Computed values

Ir4SeO7 in R-3, near pair
functional: r2SCAN+D3(BJ)
electronic density of states near the Fermi level (within about 0.4 eV): 0.576 states/eV per atom

intermetallic TiPt12In3 in P4/mmm
functional: OFR2
electronic density of states near the Fermi level (within about 0.4 eV): 0.590 states/eV per atom

intermetallic VWMoRu in F-43m
functional: DFT (PBEsol)
electronic density of states near the Fermi level (within about 0.4 eV): 1.002 states/eV per atom

Nb4ZnC2P in Amm2
functional: DFT (PBEsol)
electronic density of states near the Fermi level (within about 0.4 eV): 0.333 states/eV per atom

W4MoN5 in P-6m2, Bi substituting for W (site 1 of 2), 1 in 16
functional: DFT (r2SCAN)
electronic density of states near the Fermi level (within about 0.4 eV): 0.341 states/eV per atom

Mn4AlC2As in P-6m2, P substituting for As, 1 in 4
functional: hybrid DFT (HSE06)
electronic density of states near the Fermi level (within about 0.4 eV): 0.336 states/eV per atom
spin polarization around the Fermi energy: -4.02 %
total spin magnetic moment of the cell: 47.57 μB
maximum atom-resolved spin moment: 3.324 μB

intermetallic TiPtPd2 in P4/mmm
functional: hybrid DFT (HSE06)
remark: doubtful: the average over energy may be far from the value at the Fermi level itself, and can even change the other way
electronic density of states near the Fermi level (within about 0.4 eV): 0.368 states/eV per atom

intermetallic Zn2Ga in I4/mmm, neutral point defect N_{i}, periodic cell with 27 atoms
functional: hybrid DFT (HSE06)
electronic density of states near the Fermi level (within about 0.4 eV): 0.221 states/eV per atom

Ni2CuAl4 in I4/mmm
functional: hybrid DFT (HSE06)
electronic density of states near the Fermi level (within about 0.4 eV): 0.294 states/eV per atom

Ca3Cu2O4Br2 in I4/mmm
functional: TM
electronic density of states near the Fermi level (within about 0.4 eV): 0.144 states/eV per atom

BaLa2Se3 (barium lanthanum selenide) in P-3m1, point defect Te_{Se} (next to 3 Ba and 3 La), 1 out of 12
functional: r2SCAN+SOC
electronic density of states near the Fermi level (within about 0.4 eV): 0.448 states/eV per atom

tetragonal IrV, point defect Pd_{V}, 1 out of 16
functional: MS1
remark: doubtful: the cells may be in different spin or electronic states, so their differences needn't come from the stated change
electronic density of states near the Fermi level (within about 0.4 eV): 0.905 states/eV per atom